Rb2PdS2 [Immm] was studied in r²SCAN+SOC, where its average volume per atom equals 26 A^3/atom. Within r²SCAN+D3(BJ), NaKSe [F-43m] is found to have a calculated VBM–CBM gap of 2.6 eV. Within HSE06, InGeSbSe4 [R3m] (+6.75% shear strain between [11-20] and [0001]) is found to have a calculated VBM–CBM gap of 0.2 eV. ZnIn2SnO6 [R3] (+1.2% [0001] uniaxial strain) was studied in r2SCAN, where its average volume per atom equals 12 A^3/atom.